Computed values

ZrH (Pnma) by r²SCAN → total magnetic moment per atom 0.0 Bohr magnetons per atom
Sr2MgZnSi2 (Pmc21) by r²SCAN → total magnetic moment per atom 0.0 Bohr magnetons per atom
Ce4Ni2C4N (Pmmm, orthorhombic) by r²SCAN (remark: the magnetic order is undecided) → total magnetic moment per atom 0.1 Bohr magnetons per atom
Ag3Co2F7 (C2) by r2SCAN+U → total magnetic moment per atom 0.0 Bohr magnetons per atom
Ra2AcPaO6 (C2/m) by r²SCAN → total magnetic moment per atom 0.0 Bohr magnetons per atom
BaCrO3 (P63/mmc, hexagonal) by r²SCAN → total magnetic moment per atom 0.4 Bohr magnetons per atom
Lu5Pt3B (P63/mcm, hexagonal) by r²SCAN → total magnetic moment per atom 0.0 Bohr magnetons per atom
GdAu2Sn (Fm-3m, cubic) by r²SCAN → total magnetic moment per atom 0.0 Bohr magnetons per atom
CrAs (P63/mmc, hexagonal) by r²SCAN → total magnetic moment per atom 0.0 Bohr magnetons per atom; vs observed: CrAs (zincblende, F-43m): saturation moment per atom = 1.5 μB (film, 300 K, epitaxial on GaAs(001), field in plane, SQUID magnetometry)
Li2Gd3Mg13Ru2 (Pmmm, orthorhombic) by r²SCAN → total magnetic moment per atom 0.4 Bohr magnetons per atom
MnNb2S4 (Cc, monoclinic) by r2SCAN+rVV10 → total magnetic moment per atom 0.0 Bohr magnetons per atom
Cs2Cu2ZrS4 (P42/mcm, tetragonal) by r²SCAN → total magnetic moment per atom 0.0 Bohr magnetons per atom
Y2TeI2 (R-3m, rhombohedral) by r2SCAN+rVV10 → total magnetic moment per atom 0.0 Bohr magnetons per atom
KFeO2 (Ima2, orthorhombic) by r²SCAN → total magnetic moment per atom 0.0 Bohr magnetons per atom
K2GdInSe4 (I-42m, tetragonal) by r2SCAN+rVV10 → total magnetic moment per atom 0.9 Bohr magnetons per atom
CrSO4 (C2/c, monoclinic) by r2SCAN+rVV10 → total magnetic moment per atom 0.0 Bohr magnetons per atom